| formula | symmetry | system | theory | calculated band gap [eV] |
|---|---|---|---|---|
| NbZr2TiN4 | Pmm2 | on the lattice of HfZr2TiN4 | DFT-r2SCAN | 0.00 |